Computed values

crystal, space group, system, method, remark, result
"H loss from cyclo[CH2CH2CH2CH2CH2CH2CHCH]* to the surface, giving cyclo[CH2CH2CH2CHCH2CH2CHCH]* + H*, on Rh(100)", -, -, rev-vdW-DF2, not checked against measurements, reaction energy (each species adsorbed separately) 0.10 eV
interstitial O near the a-Al2O3/a-InGaZnO4 interface, -, "d = 5.0 Å from interface 2 into a-Al2O3, bonding: 1 O (q = +2), 3 Al (q = -2), E_F = VBM of a-InGaZnO4, reference: molecular O2", r²SCAN, one site in one model; not checked against measurements, formation energy (charge 0) 0.60 eV
a shorted capacitor of wurtzite AlN (0001) between Ru(0001) electrodes, -, "8 cation planes thick, hcp Ru strained to fit the film, abrupt single-domain model, with 1/3 H added for each outermost cation at its top interface, polarized toward the top interface, at the interface that the polarization points toward", r2SCAN+rVV10, not checked against measurements, greatest height of the film's N beyond its outermost cations -0.62 Å
gas-phase proton-transfer reaction Sn(NH2)3Cl + NH3 → Sn(NH2)4 + HCl, -, -, collision-limit rate theory on PW6B95-D3(BJ)//ωB97X-D3(BJ), "the same calculation in ωB97M-V missed its lab check on rates; no saddle was found, and the real rate may be far lower", "log10 of an upper bound on the rate constant in cm³ molecule⁻¹ s⁻¹ (100 °C, high-pressure limit) -23.9; log10 of an upper bound on the rate constant in cm³ molecule⁻¹ s⁻¹ (200 °C, high-pressure limit) -20.8; log10 of an upper bound on the rate constant in cm³ molecule⁻¹ s⁻¹ (300 °C, high-pressure limit) -18.8; log10 of an upper bound on the rate constant in cm³ molecule⁻¹ s⁻¹ (400 °C, high-pressure limit) -17.4"
"pyridine adsorbed on Ge(111), with one H on each top Ge atom", -, "molecular adsorbate, areal density 0.80 nm⁻²", RPBE-D3//r2SCAN+rVV10, not checked against measurements, adsorption energy (negative if bound) -0.31 eV
polar orthorhombic (Pca21) ZrO2 with Nd on 6.25% of the cation sites and compensating vacancies on 1.56% of the O sites, -, "(111) film at +2% biaxial strain, one quasi-random Zr30Nd2O63 cell, single domain, axis 1 the long one and 3 along the polarization as counted from fluorite", r2SCAN+rVV10, not checked against measurements, "piezoelectric constant d33,f of a clamped film (along its normal) -0.91 pm/V"
gas-phase abstraction reaction of Si(CH3)4 with CF3 to give Si(CH2)(CH3)3 and CHF3, -, -, transition-state theory with Eckart tunneling on ωB97M-V//ωB97X-D3(BJ), -, "log10 of the reaction probability per collision (100 °C, high-pressure limit) -7.5; log10 of the reaction probability per collision (200 °C, high-pressure limit) -6.9; log10 of the reaction probability per collision (300 °C, high-pressure limit) -6.4; log10 of the reaction probability per collision (400 °C, high-pressure limit) -6.1"
isolated slab with 6 metal-atom layers built from bulk P42/nmc Hf0.5Zr0.5O2 in the (101) orientation, -, "orientation referred to a 3.6 × 3.6 × 5.2 Å cell, alternate Hf and Zr planes, clean slab, 2 Sm replacing Hf and 1 O vacancy per 45 Å² lateral cell, dopants at the surface cation layer", PBEsol on r2SCAN+rVV10 geometries, the same calculation in r2SCAN+rVV10 missed its lab check; the doped film is only metastable; the doped film is only metastable with the dopants in the middle; includes a rearrangement of a face with the dopants in the middle, segregation energy from the film's middle (negative if favorable) -0.744 eV per Sm
Ga vacancy with added H near the interface of Al2O3 on GaN(0001), -, "0.8 Å from the Al2O3/Ga-face GaN(0001) interface (interface 1), on the GaN side", HISS, one site in one model; a metastable level in HSE06; includes a wider rearrangement of the stack; the same calculation in HSE06 missed its lab check, transition level above valence band of GaN (+2/+1) 3.08 eV
"one Ta atom on free-standing pristine monolayer 1H-MoS2, at 4% biaxial tension", -, -, r2SCAN+rVV10, "not checked against measurements; the highest hop lies on one face, not in the crossing; assumes that the spin changes freely", barrier to pass through the sheet from its deepest site 2.76 eV
amorphous Ga-Zn-O with Ga:Zn = 1:1, -, "Ga atom (bonded to 4 O; 3.16 Å from the defect) at interstitial H (charge -1; as H on metal; nearest metals Zn at 1.7 Å, Zn at 1.8 Å, Ga at 3.0 Å, Ga at 3.1 Å and Ga at 3.1 Å)", HSE06 on r2SCAN geometries, such values missed their lab check; a learned potential made the glass; usually not the lowest form at this charge, quadrupole coupling C_Q of ⁷¹Ga -7.1 MHz
dissociation of BH2N(C(CH3)(NCH3))(CH3)* into Me-amd* and BH2* on Ru(10-11), -, "Me-amd: N,N'-dimethylacetamidinate", harmonic transition-state theory on optB88-vdW//rev-vdW-DF2, "the same calculation in rev-vdW-DF2 missed its lab check on barriers; a lower, chelated state may have been missed", log10 of the forward rate constant in s⁻¹ (200 °C) 1.9; log10 of the forward rate constant in s⁻¹ (300 °C) 4.0; log10 of the forward rate constant in s⁻¹ (400 °C) 5.4
VN, P-6m2, "dissolved Mg, rich limits set by the pure elements or spontaneous vacancies, ignoring other compounds", optB86b-vdW on r2SCAN geometries, not checked against measurements; a structure wasn't relaxed in its final electronic state, "equilibrium activation energy of diffusion as an interstitial, from its most stable site (V-rich) 8.38 eV; equilibrium activation energy of diffusion as an interstitial, from its most stable site (N-rich) 11.11 eV"
wurtzite aluminum nitride, -, "Sc–Hf defect pair (ScAl–HfAl), charge 0, spin 1/2, about C1 symmetry, nucleus: Al with 4 N at 1.84 to 1.91 Å, 3.14 Å from the atom with the most spin", HSE06, the isotropic part lacks core polarization, isotropic ²⁷Al hyperfine coupling a 16.8 MHz; axial ²⁷Al hyperfine coupling b (A∥ = a + 2b) 0.80 MHz
gallium phosphide (GaP), No. 216, "Si on Ga's site at the perfect screw dislocation, Burgers vector 1/2⟨110⟩, line along ⟨110⟩, core structure: glide set, reconstructed with a double period, one defect per 15.4 Å of line", r²SCAN, this method missed its lab check in Si, "binding energy to the dislocation (positive if they attract, Fermi level 0.16 eV above the valence band) 0.19 eV; binding energy to the dislocation (positive if they attract, Fermi level 1.38 eV above the valence band) 1.10 eV"
amorphous phase of In-Ga-Zn-O with 1:4:1 cation stoichiometry, -, "O atom (bonded to 1 Ga and 2 Zn at 1.78 to 2.02 Å), undefected host, quenched structure no. 5", LAK on r2SCAN geometries, such values missed their lab check; a learned potential made the glass, quadrupole coupling C_Q of ¹⁷O 4.96 MHz